MgScAuCu (F-43m), on the lattice of MgScIrCu
functional: LDA (VWN)
calculated Eg: 0.0 eV